Task: estimate the scalar-relativistic Hartree-Fock result for a two-atom system of uncharged Nb and Pt in free space (lowest electronic state found, relative to the separate atoms) (remark: not checked against measurements).
Answer: V(r = 0.35 Å) 10726.7 eV, V(r = 0.4 Å) 7372.2 eV, V(r = 0.45 Å) 5145.7 eV, V(r = 0.5 Å) 3643.6 eV, V(r = 0.6 Å) 1969.2 eV and V(r = 0.7 Å) 1141.1 eV